Computed values

When the etch step (*O)3Si(CF3) + H2O(g) → (*O)3Si(OH) + CHF3(g) (H2O replacing CF3) on α-cristobalite SiO2(101) at a single-silanol coverage of 4.9 groups/nm² (lateral cell size: 1.63 nm²) is calculated with rev-vdW-DF2//r²SCAN+rVV10 (remark: r2SCAN+rVV10 missed its lab check on barriers; a higher saddle may lie on the way), the activation energy from the adsorbed state is 1.52 eV, the E(TS) − E(separated reactants) is 1.01 eV and the reverse barrier from the adsorbed products is 2.67 eV.

When the reaction Si-H* + Ru(C6H6)(chd) → Si-Ru(C6H6)(chd·H)* (Ru(C6H6)(chd) = (benzene)(1,3-cyclohexadiene)ruthenium) on H-capped silicon (100)-(2×1) surface, one H on each atom of the dimers (1.18 nm² periodic slab model) is calculated with r²SCAN+rVV10 (remark: this method missed its lab check on barriers; a lower path may exist), the activation barrier from the adsorbed state is 1.40 eV and the apparent barrier (transition state vs. separated reactants) is 0.82 eV.